First-principles data

When calcium metaphosphate (space group No. 15) is calculated with DFT (r2SCAN), the net spin moment is 0.00 μ_B/atom. When CaLaHg4 (space group P6/mmm) is calculated with DFT (PBEsol), the net spin moment is 0.00 μ_B/atom.